First-principles data

crystal; symmetry; case; functional; result
trigonal HfSSe; #156; biaxially strained by +0.5% in the (0001) plane; PBE+D3(BJ); out-of-plane strain ε⊥ for the (0001) orientation -0.198 %
orthorhombic Ba2InSbS5; #36; -; WC; hole effective mass (harmonic mean over directions) 0.700 m₀
tetragonal AgHgO; #123; -; DFT-PBE; ΔHf 0.07 eV atom⁻¹
rhombohedral ScInO3; #161; biaxially strained by +2% in the (0001) plane; DFT-PBEsol; out-of-plane strain ε⊥ for the (0001) orientation -1.992 %